parallel-aligned van der Waals bilayer of WSi$_2$N$_4$ with an AbBcBbA bottom layer and a BcCaCcB top layer, biaxial strain of -2%, stacking sequence read from the bottom up, capital letters denote anions by rev-vdW-DF2 (remark: not checked against measurements) => vertical distance between the nearest atomic planes of adjacent layers 3.000 Å, ΔV (top vacuum − bottom vacuum) 110.6 mV, in-plane rigid-layer mode frequency 13.9 cm-1, interlayer breathing frequency ω$_{LB}$ in the rigid-layer model 27.1 cm-1, electrostatic potential offset Δφ of the upper layer relative to the lower (averaged over atomic positions) 107.7 mV
clean (0001) face of Al$_2$O$_3$ in the alpha phase, surface O atom (bonded to 3 Al, and to S of the adsorbate; 0.1 Å below the adsorbate-free surface's top heavy atom) beside adsorbed atomic S, surface coverage 0.73 nm⁻² by r²SCAN ΔSCF on r²SCAN+rVV10 geometries (remark: its lab check passed, but had no case like this) => binding energy E$_b$ of the oxygen 1s level with respect to the vacuum level of the surface without adsorbates (calibrated to one measured line) 537.23 eV, O 1s relative binding energy (substrate line set to zero) 1.89 eV, ΔBE_initial(O 1s) vs. substrate peak 1.95 eV, final-state contribution to the O 1s core-level shift relative to the substrate peak -0.06 eV
magnesium cadmium telluride (Mg$_3$CdTe$_4$) in P$\bar{4}$3m, Cd-site Cr (CrCd), chemically ordered alloy by DD-RSH-CAM (remark: this method missed its lab check on levels) => zero-phonon transition energy for hole capture by the q = -1 defect 2.51 eV, d$_{FC}$ (hole capture, initial charge state -1) 0.21 eV, mean energy of the phonons coupled to hole capture by a centre of charge -1 30 meV, S (Huang–Rhys, lower bound) for h⁺ capture at q = -1 7.2, classical hole capture barrier (q = -1) 6.21 eV, luminescence band maximum for radiative capture of a hole by the defect with charge -1 2.30 eV
Pt in Fm-3m, solute Fe on the (111) surface, unreconstructed, with the B step (close-packed, with a triangular microfacet), on the vicinal (332) surface with terraces 12.8 Å wide, one Fe per 8.3 Å of step, relative to Fe in place of a top-layer Pt atom in the terrace's middle by RPBE on rescaled PBEsol geometries (remark: not checked against measurements) => relative energy of the solute on a step-edge Pt lattice site 0.00 eV, substitutional site energy at a surface-layer Pt position at the step bottom -0.11 eV, relative energy of the step-bound adatom configuration (additional Pt atom taken at the bulk energy per atom) 0.38 eV, site energy as a terrace adatom (extra Pt atom referenced to the bulk) 0.97 eV
loss of one H atom from adsorbed CHNH to the Al/Ru-terminated RuAl(110) surface, leaving CNH* and H* by harmonic transition-state theory on RPBE//rev-vdW-DF2 => log10 of the forward rate constant in s⁻¹ at 200 °C 9.1, log10 of the forward rate constant in s⁻¹ at 300 °C 10.1, log10 of the forward rate constant in s⁻¹ at 400 °C 10.8, log10 of the reverse rate constant in s⁻¹ at 300 °C, per site at unit coverages 6.9
Si(100)-(2×1), with one OH and one H on each dimer, and every OH on the same side of the row, C atom (in a molecule with no bond to the surface; bonded to 3 H and N; one of 3 alike) of intact adsorbed NMe3, coverage 0.85 per nm² by PBEsol ΔSCF on r²SCAN+rVV10 geometries (remark: the surface is metastable, as it has a lower form) => binding energy E$_b$ of the carbon 1s level with respect to the vacuum level of the surface without adsorbates (calibrated to one measured line) 290.64 eV
tetragonal P42/nmc ZrO$_2$ with Ca and Ta substituting 6.25% and 12.5% of the cations, respectively, zero external stress, random alloy modelled by one Zr$_{26}$Ta$_4$Ca$_2$O$_{64}$ SQS by r²SCAN+rVV10 => volume per cation site 33.65 Å3
amorphous InZnO_x (In/Zn = 1/5), O atom (bonded to 4 Zn; 3.08 Å from the defect) at interstitial H (charge +1; as a hydroxyl; nearest metals Zn at 2.2 Å, Zn at 2.3 Å, Zn at 2.5 Å, Zn at 2.8 Å and Zn at 2.9 Å) by r2SCAN meta-GGA (remark: not checked against measurements; a learned potential made the glass; without the cell's charged background, about 0.2 eV higher per unit of positive charge; with the core hole its sign may differ) => ΔE$_B$(O 1s, initial state) with respect to the pristine-film O average -0.03 eV, initial-state O 1s core-level binding energy shift relative to the same atom in the defect-free structure 0.14 eV
amorphous InZnO_x (In/Zn = 2/1), In atom (bonded to 5 O; 3.75 Å from the defect) at an O vacancy holding one H (charge +1; as H on metal; the missing O was bonded to 4 In and 1 Zn; nearest metals Zn at 2.1 Å, In at 2.3 Å, In at 2.3 Å, In at 2.5 Å and In at 2.7 Å) by r2SCAN meta-GGA (remark: not checked against measurements; a learned potential made the glass; without the cell's charged background, about 0.2 eV higher per unit of positive charge; with the core hole its sign may differ) => ΔE$_B$(In 1s, initial state) with respect to the pristine-film In average 0.05 eV, initial-state In 1s core-level binding energy shift relative to the same atom in the defect-free structure 0.01 eV
rhombohedral lanthanum aluminum oxide, complex of O-site N and Al-site Si (NO–SiAl), C1-symmetric defect with net charge +1 by HSE06 at r²SCAN's lattice => average distance between the defect Si atom and 5 neighboring O atoms 1.815 Å, length of the defect's N-Si bond 1.840 Å
subsurface interstitial O under the Si-terminated IrSi(011) surface, axes b < a < c, the most weakly bound atom of an adsorbed layer of 10.2 O atoms/nm² (8 per cell), with the others left on the surface, most stable site up to 2.15 Å deep by BEEF-vdW on rescaled rev-vdW-DF2 geometries (remark: the same calculation in rev-vdW-DF2 missed its lab check on pure metals; the layer reconstructs the surface, and other reconstructions may be lower; a whole plane shifted sideways, so it may depend on the slab's size) => relative energy vs. surface O 1.12 eV
single Ti adatom on hydroxylated monoclinic HfO2(-111), with 2.3 terminal OH and 2.3 bridging OH per nm², surface reaction allowed by DFT (PBEsol) (remark: the same calculation in r2SCAN+rVV10 missed its lab check; may include a change of the surface itself; it reacts with the surface, and a lower structure may well be missing) => E$_{bind}$ vs. free atom (> 0 if bound) 2.91 eV
reaction Ir(C2H4)2Cp(g) + 5/6 chd(g) → Ir(s) + 25/18 C6H6(g) + 17/6 C2H4(g), chd: 1,3-cyclohexadiene by ωB97M-V with measured sublimation enthalpies (remark: this method missed its lab check) => ΔH$_{rxn}$(298 K) -0.61 eV
Ru(0001) covered by a quarter monolayer of hcp-hollow O in a (2×2) structure, band of the antisymmetric Ti-O stretch of O bonded to three Ru and Ti (mixed with the Ru-O stretch of O bonded to three Ru and Ti; symmetric Ti-N stretch of N bonded to two C and Ti; one mode per cell) at the reacting site after the step Ti(NMe2)4 → Ti(NMe2)3* + NMe2*, in-plane cell area of 1.0 nm² by rev-vdW-DF2 (remark: not checked against measurements; the product may have lower forms) => integrated IR absorption intensity per cell, polarised along the surface normal 12 km/mol
bare TiN(100), one impact of a neutral 25 eV Ar atom, incident along the normal, aimed at a point 0.1 Å from the middle of the widest gap between the top atoms, on a line that passes 1.40 Å from N at the top and 1.58 Å from N at the top, slab at 0 K by PBEsol molecular dynamics (remark: not checked against measurements; one trajectory, not a mean) => KE of reflected Ar 4.24 eV, kinetic energy of reflected argon normalised to its impact energy (E/E$_0$) 17.0 %
clean (11$\bar{2}$0) surface of the 4H polytype of SiC, O atom (in CH3O; bonded to C, and to Si of the surface) of reacted MeOH (split into CH3O (on Si) and H (on C)), surface coverage 0.93 nm⁻² by PBEsol ΔSCF on r²SCAN+rVV10 geometries (remark: other products may be lower) => binding energy E$_b$ of the oxygen 1s level with respect to the vacuum level of the surface without adsorbates (calibrated to one measured line) 536.77 eV
pristine AlN (10$\bar{1}$0) facet, surface N atom (bonded to 3 Al, and to Hf of the adsorbate; 0.1 Å above the adsorbate-free surface's top heavy atom) beside intact adsorbed Hf(NMe2)4, surface coverage 0.59 nm⁻² by r²SCAN on r²SCAN+rVV10 geometries (remark: partly dissociated, with a bond stretched by over 18%) => Bader effective charge of nitrogen in the ground state -2.25 e, net Bader charge of the core-ionized nitrogen atom, core-hole charge included -1.70 e
GaAs in F-43m, Sb on As's site at the Ga core of the perfect 60° dislocation, Burgers vector 1/2⟨110⟩, line along ⟨110⟩, glide plane (111), core structure: glide set, with a 5/7 ring and a single period, one defect per 16.0 Å of line by HSE06 on r²SCAN geometries (remark: the same calculation in r2SCAN missed its lab check in Si) => dislocation binding energy for a Fermi level 0.17 eV above the valence band maximum, positive if attractive 0.55 eV, dislocation binding energy for a Fermi level 1.08 eV above the valence band maximum, positive if attractive 0.55 eV
atomic I adsorbed on Ni/Si-terminated NiSi(111) precovered with 1.3 iPr-amd per nm², 1.54 nm² cell, iPr-amd: N,N'-diisopropylacetamidinate by optB88-vdW//rev-vdW-DF2 (remark: the same calculation in rev-vdW-DF2 missed its lab check on clean surfaces; the layer rearranges into a higher form than its reference, and a lower one may exist) => adsorbate binding energy (negative = attractive) -2.63 eV
1L SiGeSeTe (SnS-type, top Si/Te, bottom Ge/Se), energy-minimized from a polar starting model by r2SCAN meta-GGA (remark: not checked against measurements; another form is lower than the polar one) => valence band edge referenced to the upper vacuum level -4.304 eV, CB edge position vs. top vacuum level -3.453 eV
amorphous In-Zn oxide (In:Zn = 5:1), In atom (neighbours O at 2.16, 2.17, 2.18, 2.19, 2.24 and 2.27 Å; nearest metal In at 3.01 Å), defect-free, quenched sample 3 by r²SCAN ΔSCF (remark: not checked against measurements; a learned potential made the glass) => In 3d core-level binding energy shift relative to the In average in the defect-free film -0.13 eV
tungstic oxide in P2$_1$/c, O-site N (NO), 4e site, 2-fold W coordination, ⟨d⟩ = 1.97 Å by r2SCAN meta-GGA => no. of unpaired electrons for defect charge +5 0.0, no. of unpaired electrons for defect charge +4 1, no. of unpaired electrons for defect charge -1 0.0
Mo(NH$_3$)P(PF$_3$)$_2$ adsorbed on the Mo/N-terminated (001) surface of β-Mo$_2$N by rev-vdW-DF2 => d_Mo–N of the adsorbed species 2.28 Å
amorphous Ga-Zn oxide (Ga:Zn = 1:1), O atom (bonded to 2 Ga and 1 Zn; 2.53 Å from the defect) at an O vacancy (charge 0; the missing O was bonded to 1 Ga and 3 Zn; nearest metals Zn at 1.5 Å, Zn at 1.6 Å, Zn at 1.9 Å, Ga at 1.9 Å and Zn at 3.7 Å) by r2SCAN meta-GGA (remark: not checked against measurements; a learned potential made the glass; with the core hole its sign may differ) => ΔE$_B$(O 1s, initial state) with respect to the pristine-film O average -0.15 eV, initial-state O 1s core-level binding energy shift relative to the same atom in the defect-free structure 0.37 eV